Simulation summary

HISS gives InGa5AlSb7 [R3m, rhombohedral] a calculated smallest direct gap of 0.915 eV.